cubic Fr2NiH6 (Fm-3m) / r²SCAN / electron DOS mass mde: 3.1 m0 / Nc at 300 K: 1.3e+20 cm^-3 / spacing of the two lowest CBs: 1.13 eV / valence-band separation Ev1 − Ev2: 0.00 eV